optB88-vdW//rev-vdW-DF2 gives the H-transfer step from adsorbed CH₃CO to the Co(0001) surface, CH₃CO* → CH₂CO* + H* (remark: not checked against measurements) a ΔEr (each adsorbed species calculated separately) of 0.23 eV. r²SCAN+rVV10//rev-vdW-DF2 gives the reaction Ru(Me-amd)* → Ru(CH3NC(CH2)NCH3)* + H* on Ru(10-11) (Me-amd: N,N'-dimethylacetamidinate) (remark: this method puts whole depositions too far uphill) a ΔEr (each adsorbed species calculated separately) of -0.39 eV.